DFT (PBEsol) gives a neutral Ge interstitial in Sr3Cu2Ge3 (Cmcm) (32-atom cell) (remark: doubtful: it relaxed to a cell whose proportions differ from the given one's by over 8%) a DOS near E_F (about ±0.4 eV) of 0.497 states/eV per atom.

DFT (PBEsol) gives neutral interstitial C (C_i) in Ti4CrCN4 (R3m) (supercell of 40 atoms) a DOS near E_F (about ±0.4 eV) of 0.408 states/eV per atom, an electron spin polarization in an energy window around E_F of 5.85 % and a maximum site-projected spin moment of 1.925 Bohr magnetons.

r²SCAN+SOC gives a neutral vacant Zn site (VZn) in BaAg10Zn2 (P-1) (supercell of 26 atoms) a DOS near E_F (about ±0.4 eV) of 0.316 states/eV per atom.

DFT (PBEsol) gives a Lu atom occupying a Sc lattice site (LuSc) in Ca2ScPd3As4 (P-4m2) (substitution level 1/4) a DOS near E_F (about ±0.4 eV) of 0.375 states/eV per atom.

DFT (PBEsol) gives a P atom occupying a Te lattice site (PTe) in A15 Nb3Te (substitution level 1/8) a DOS near E_F (about ±0.4 eV) of 0.491 states/eV per atom.

AM05 predicts that As substituting for Si in Ti2RhSi2 (P4/mbm) (1 in 12) has a DOS near E_F (about ±0.4 eV) of 0.571 states/eV per atom.

MS-PBEl gives neutral antisite S on the Rh sublattice (SRh) in FeRhS4 (P2_1/c) (supercell of 24 atoms) a DOS near E_F (about ±0.4 eV) of 0.597 states/eV per atom.

r²SCAN+rVV10 gives Ta3Cr8Ga (P3m1) a DOS near E_F (about ±0.4 eV) of 0.704 states/eV per atom.